Computed values

Formula & Space group & System & experiment & Functional & Remark & Theoretical band gap Eg [eV] \\
\hline
Ca2AgGaN & P21/m & - & - & HSE06 & - & 0.00 \\
β-SrHN & - & (0 1 0) surface, 5.8 Å thick film & - & HSE12 & - & 1.83 \\
Fe2Co2Ni & R3m & (11-20) surface, 7.4 Å thick film & - & AM05 & - & 0.00 \\
NaLa2TlSe3S & Pm & - & - & HSE06 & - & 2.24 \\
PdSnSe4 & P21/c & - & - & LDA & - & 0.00 \\
SrMnSi & - & (100)-oriented slab, around 10 Å in thickness, indices relative to the ordered structure's axes, outermost Sr exchanged for La & - & HSE06 & - & 0.00 \\
Pd3Ga & P63/mmc & - & - & r2SCAN & - & 0.00 \\
TaRh & P2/m & - & TaRh (phase not stated): band gap = 0 eV (a metal, no gap) & OFR2 & - & 0.00 \\
YWO4 & C2/c & (010) surface, 5.5 Å film & - & r2SCAN & doubtful: the cell's symmetry or starting geometry may have kept it from a lower structure & 0.00 \\
FeIr2Pd & R-3m & (11-20) surface, 8.1 Å thick film & - & HSE06 & - & 0.00 \\
ordered Ga0.8Al0.2As & Imm2 & - & Ga0.8Al0.2As (alloy, F-43m): band gap = 1.7 eV (film, host layers of quantum well solar cell) & optB88-vdW & - & 0.74 \\
VTlF2 & - & (11-20)-oriented slab, around 10 Å in thickness, indices relative to the ordered structure's axes, outermost Tl exchanged for In & - & PBEsol & - & 0.00 \\
CaSc4Pd5 & P4/mmm & (1 1 0) surface, 4.7 Å thick film & - & LDA & - & 0.00 \\
CaY2Se4 & Imma & (1 1 0) surface, 11.6 Å thick film & - & LDA & - & 1.47 \\
Ag5In2Sn2 & P-1 & - & - & r2SCAN & - & 0.00 \\
TiPt7 & I4/mmm & (100) surface, 7.8 Å film & - & r2SCAN & - & 0.00 \\
Mg2Zn2Se3Te & Cm & - & - & PBEsol & - & 1.43 \\
HfCo6Zn5 & - & (010)-oriented slab, ~12 Å thick ({110} of the parent cubic lattice), outermost Zn replaced by In & - & HSE06 & - & 0.00 \\
beta-As2Te3 & R-3m & ultrathin sheet, 1 monolayer & bulk As2Te3 (monoclinic, C2/m): band gap = 1.0 eV (0 K) & r2SCAN+D3(BJ) & - & 0.72 \\
PtAu3 & P4/mmm & (110) surface, 4.1 Å film & - & r2SCAN & - & 0.00 \\
MgAl2B6 & P6/mmm & (10-10) surface, 18.2 Å thick film & - & r2SCAN+D4 & - & 0.00 \\
In4N3As & P3m1 & (11-20) surface, 5.5 Å thick film & - & PBEsol+D3(BJ) & - & 0.27 \\
Cu4In3Sn3Sb2 & Cm & - & - & HSEsol & - & 0.00 \\
YHfNi & P4/nmm & (1 0 1) surface, 14.6 Å thick film & - & HSE12 & - & 0.00 \\